Simulation summary

Compound  Symmetry  System  Theory  Remark  Result
orthorhombic FeMn3B2  Fmm2, No. 42  under biaxial strain of +2% in the (001) plane  hybrid DFT (HSE06)  -  atomic volume 8.6 Å³/atom
monoclinic La3YO8  Cm, No. 8  -  DFT (LDA)  doubtful: it includes the strain energy of another functional's geometry  formation enthalpy -3.31 eV atom⁻¹
Al3P2As  Imm2  -  DFT (r2SCAN)  -  formation enthalpy -0.71 eV atom⁻¹
K2CaCl4  C2/m  -1% biaxial strain in the (010) plane  DFT (r2SCAN)  -  atomic volume 28.4 Å³/atom
cubic VCr2  Fd-3m, No. 227  -  DFT-PBEsol  -  density 7.063 g/cm^3; mean NN distance 2.479 Å; length of lattice vector a 6.630 Å; ⟨dNN⟩ (V site, 16-fold coordination) 2.779 Å
hexagonal Ta2AlB  P63/mmc, No. 194  -  SCAN  -  DOS within ~0.2 eV of EF 0.236 states/eV per atom
orthorhombic ordered Cd0.6Zn0.4Te  Imm2, No. 44  -  hybrid DFT (HSE06)  doubtful: it includes the strain energy of another functional's geometry  formation enthalpy -0.60 eV atom⁻¹
B2PAs  I-42d  -  PBE0-1/3  -  calculated VBM–CBM gap 3.02 eV
La2Ge2Se  R-3m  +0.75% shear strain between [0001] and [11-20]  HSE12  -  DOS within ~0.2 eV of EF 0.242 states/eV per atom; elastic strain energy 0.216 meV/atom; tangential stress 0.355 GPa
rhombohedral SrVF6  R-3m, No. 166  -  PBEsol+U  -  maximum spin magnetic moment on a single atom 0.973 Bohr magnetons
tetragonal K2TeCl4I2  I4/m, No. 87  -  hybrid DFT (HSE06)  -  calculated lowest direct bandgap 2.862 eV; hole eff. mass (directional harmonic avg.) 1.495 mₑ
Na4Se3S  P3m1  -  PET-OMat-S (machine-learned potential)  -  bulk elastic modulus 23 GPa
triclinic ordered Ta0.5Nb0.5As0.5P1.5  P1, No. 1  -  r2SCAN+rVV10+SOC  doubtful: it includes the strain energy of another functional's geometry  mixing energy relative to TaNbAs4 and TaNbP4 in the Cm structure 8.779 meV/atom
rhombohedral CsBa2TlI6  R3, No. 146  -  PET-MAD-S 1.6 (machine-learned potential)  -  wavenumber of the lowest-lying optical phonon at the Brillouin zone centre (negative if imaginary) 22.71 cm⁻¹
monoclinic YInSc2B2N6  Cm, No. 8  -  hybrid DFT (HSE06)  doubtful  me* 0.55 mₑ
tetragonal Ti3Pd5  P4/mmm, No. 123  under biaxial strain of +3% in the (001) plane  DFT-PBEsol  without LO-TO splitting  ω_max(Γ) 262 cm⁻¹